DFT results

| crystal | system | functional | ∠(Cl–Nb–N)_max [degrees] |
|---|---|---|---|
| gaseous NbCl5(NCMe)⁺ | doublet, cation of: (acetonitrile)pentachloroniobium | ωB97X-D3(BJ) | 174 |